Calculated properties

| formula | symmetry | functional | largest component of the Pockels tensor [pm/V] | largest EO figure of merit n³r [pm/V] | largest n³r divided by the dielectric constant along the field [pm/V] |
|---|---|---|---|---|---|
| BeZnS2 | Pmn21, orthorhombic | r2SCAN | 0.92 | 11.1 | 1.40 |